DFT results

[r2SCAN] LaCoRhP2 [I-4m2]: states at the Fermi level = 0.49 per eV per atom
[r2SCAN] ZnNi6Y12 [#204]: states at the Fermi level = 1.02 per eV per atom
[r2SCAN] AlGaCr6 [#200]: states at the Fermi level = 0.38 per eV per atom
[r2SCAN+rVV10] Rb6I2BrCl2 [#12]: states at the Fermi level = 0.052 per eV per atom
[r2SCAN] Sn3Pt4ScLa2 [#115]: states at the Fermi level = 0.76 per eV per atom
[r2SCAN] ScYb2SbO6 [#14]: states at the Fermi level = 0.44 per eV per atom
[r2SCAN+rVV10] Cu5Si2Te7 [#5]: states at the Fermi level = 0.32 per eV per atom
[r2SCAN+rVV10] TaHfSe4 [#10]: states at the Fermi level = 0.34 per eV per atom